Task: estimate the CCSD(T)//ωB97X-D3(BJ) result for the gas-phase dissociative ionization e⁻ + HfCl3(SMe) → HfCl3⁺ + SMe + 2 e⁻ (remark: not checked against measurements).
Answer: thermochemical reaction threshold ΔE(0 K) 11.68 eV

Task: estimate the r²SCAN result for an O atom (bonded to 2 In and 1 Zn; 2.67 Å from the defect) at an O vacancy (charge +2; the missing O was bonded to 2 In and 1 Zn; nearest metals In at 2.0 Å, In at 2.1 Å, Zn at 2.8 Å, Zn at 3.3 Å and Zn at 3.5 Å) in amorphous In-Zn oxide (In:Zn = 1:1) (remark: such values missed their lab check; a learned potential made the glass).
Answer: C_Q (e²qQ/h) of ¹⁷O 4.88 MHz and EFG tensor asymmetry 0.86

Task: estimate the DD-PBE0 on HSE06 geometries result for a missing Ga atom in gallium nitride (charge -2, spin 1/2, about Cs symmetry, nucleus: Ga with 4 N at 1.92 to 1.96 Å, 1.92 Å from the atom with the most spin, mean of 2 alike).
Answer: ⁶⁹Ga quadrupolar coupling constant CQ 14.0 MHz and spin-up minus spin-down electron count in the atom's Voronoi cell -0.004 electrons

Task: estimate the RPBE//rev-vdW-DF2 result for SiI3OH(ads) → SiI2OH(ads) + I(ads) on Si-terminated tetragonal MoSi2(112).
Answer: ETS − E(gas-phase reactant) 0.41 eV

Q: What does optB88-vdW//rev-vdW-DF2 give for the reaction SiN* → N* + Si* on Si-terminated NbSi2(10-12) (remark: not checked against measurements; the surface itself rearranges)?
A: The surface reaction energy ΔE, each adsorbate in its own cell is 0.41 eV.

Task: estimate the ωB97M-V/SMD//B3LYP-D4 result for the aqueous oxidation of the Si-Si bond of Si(SiH3)(PH2)(OH)-SiH3 (a cluster model of silicon with phosphorus) by HO2⁻ (with 3 extra water molecules treated explicitly, 1 mol L⁻¹ etchant, oxidation via a multistep mechanism) (remark: this method missed its lab check).
Answer: Gibbs free energy of association of the separated reactants into the reactant complex at 25 °C -16.1 kJ/mol, Gibbs free energy change at 25 °C from the separated reactants to transition state 1 (Si-O bond-forming step) 17.0 kJ/mol, free energy ΔG of the reaction intermediate referenced to infinitely separated reactants (adduct, 25 °C) -4.5 kJ/mol, G_rel of TS2 (Si–O formation + Si–Si scission + O–O scission + H transfer, 25 °C, zero at isolated reactants) 20.2 kJ/mol and Gibbs free energy of the product complex relative to the separated reactants at 25 °C -542.0 kJ/mol

Q: What does optB86b-vdW on r²SCAN geometries give for a Si dopant on a Ti site in Ti2CN in I41/amd, no. 141 (ordered phase of the alloy) (remark: not checked against measurements)?
A: The Si impurity formation energy, referenced to bulk Si and bulk Ti is 3.87 eV.

Q: What does LC-ωPBE-D3(BJ)/SMD//B3LYP-D4 with no outer waters and a literature proton hydration energy give for the aqueous half-reaction [MoO3Cl]⁻ + H2O + e⁻ ⇌ [MoO2Cl(OH)2]²⁻ (remark: the same calculation in ωB97M-V/SMD missed its lab check; the method's mean absolute error on like measurements is 0.44 V)?
A: The standard half-cell reduction potential versus SHE is -0.84 V.

Q: What does r²SCAN ΔSCF on r²SCAN+rVV10 geometries give for a surface Al atom (bonded to 6 Ru and 4 Al, and to Cl and Mo of the adsorbate; 0.2 Å below the adsorbate-free surface's top heavy atom) beside intact adsorbed MoO2Cl2 on pristine RuAl (110) facet (adsorbed at an areal density of 1.00/nm²) (remark: its lab check passed, but had no case like this; partly dissociated, with a bond stretched by over 18%; at best metastable, as a reacted form is lower)?
A: The ΔEB(Al 2p3/2) relative to the substrate line is 0.59 eV, the Al 2p3/2 XPS shift due to initial-state effects, measured from the substrate's own peak is 0.72 eV and the final-state (screening) contribution to the Al 2p3/2 binding energy shift from the substrate line is -0.13 eV.

Task: estimate the PBE0-D3(BJ)/SMD//B3LYP-D4 result for the conversion of HCl + Ti(NH2)3(NHTi(NH2)3) to TiCl(NH2)3 + Ti(NH2)4 in water (1 molar in pure water, molecules treated as undissociated, explicit solvent omitted) (remark: checked against only a few measurements).
Answer: ΔG of reaction (25 °C) -92.8 kJ/mol

Task: estimate the r²SCAN result for the Ta interstitial in 4H-silicon carbide (polytype 4H, total charge Q = -1) (remark: such values missed their lab check; the frozen core may make Si's shifts 10 to 20% too large).
Answer: average change in silicon 2p binding energy from its perfect-crystal value for 3 atoms 2.3 Å from the defect center (initial-state approximation) -0.22 eV, average change in silicon 2p binding energy from its perfect-crystal value for 3 atoms 2.4 Å from the defect center (initial-state approximation) -0.41 eV, average change in silicon 2p binding energy from its perfect-crystal value for 3 atoms 3.7 Å from the defect center (initial-state approximation) -0.40 eV and average change in silicon 2p binding energy from its perfect-crystal value for 3 atoms 4.0 Å from the defect center (initial-state approximation) -0.69 eV

Q: What does r²SCAN+rVV10 give for the reaction SiHCl(g) + H* → SiH2Cl* (insertion in a surface bond) at a surface Ge atom next to Si on H-covered Si(001)-2×1 (2.36 nm² cell)?
A: The TS distance between the Si and Ge atoms that become bonded is 2.47 angstrom, the TS distance between the Si and H atoms that become bonded is 1.66 angstrom, the R(Ge-H) in the transition-state geometry, bond broken is 1.86 angstrom and the minimum possible magnitude of the imaginary frequency at the saddle point is 359 1/cm.

Q: What does HSE06 give for δ-Al3Pd2 (r2SCAN-relaxed structure)?
A: The Fermi velocity averaged over the Fermi surface is 11.6 ×10⁵ m/s.

Q: What does RPBE give for (101)-twinned MnP-type NiSi with Ni replaced by Al at the twin boundary (solute coverage 0.99 atoms/nm²) (remark: not checked against measurements; a lower structure may exist)?
A: The segregation energy from the same sort of site in bulk NiSi (negative if bound) at the most stable site is -1.46 eV.

Task: estimate the ωB97M-V//ωB97X-D3(BJ) result for gaseous [AlMe2Cl]2 (name: chlorodimethylaluminium dimer).
Answer: ionization energy without geometry relaxation 9.80 eV and adiabatic ionization energy 8.89 eV

Q: What does HSE06-D3(BJ)//r²SCAN+rVV10 give for the ligand transfer F* + TiCl4 → Cl* + TiFCl3, which hands Cl to the added Hf atom (originally bonded to 6 F) on (100) HfF4 with one additional HfF4 unit (in-plane supercell area: 1.52 nm2) (remark: not checked against measurements)?
A: The ΔE_ads before reaction (negative if bound) is -1.04 eV, the net reaction energy including product desorption, relative to the separated reactants is 0.03 eV, the energy of the adsorbed product state with respect to the separated reactants is -1.05 eV and the E_des of the gaseous product is 1.09 eV.